crystal; space group; system; functional; remark; ΔEf [eV]
ordered Mg0.375Cd0.625Se; Pm; neutral Se vacancy (V_Se) (site 2 of 6), 32-atom supercell, referenced to the pure elements; WC; doubtful: it includes the strain energy of another functional's geometry; 2.92
Zr7Te; Fm-3m; neutral Te-on-Zr antisite defect (Te_Zr) (next to 12 Zr), supercell size: 32 atoms, chemical potential limit: Zr-rich; r2SCAN meta-GGA; -; 0.14
Hf4O; R-3; neutral Hf vacancy (V_Hf) (13-fold site), supercell size: 30 atoms, chemical potential limit: O-rich; DFT (PBEsol); doubtful; 1.64
TiTaRu6; P4/mmm; neutral Ta-on-Ru antisite defect (Ta_Ru) (next to 8 Ru and 4 Ti), 32-atom supercell, referenced to the pure elements; DFT (PBEsol); -; -0.78
Pd7Ag5; Pmm2; neutral Pd vacancy (V_Pd) (site 3 of 5), supercell size: 36 atoms, chemical potential limit: Pd-rich; r2SCAN meta-GGA; -; 1.41
Ti4SbN2S; P-6m2; neutral interstitial C atom (C_i), 32-atom supercell, referenced to the pure elements; PET-OMat-S (machine-learned potential); -; 3.23
Cd4ZnS4Te; Imm2; neutral S vacancy (V_S) (site 4 of 4), 30-atom supercell, referenced to the pure elements; DFT (PBEsol); -; 2.86
delafossite YbAgO2; -; neutral Yb vacancy (V_Yb), 28-atom supercell, referenced to the pure elements; r²SCAN+D3(BJ); doubtful: it includes the strain energy of another functional's geometry; 11.11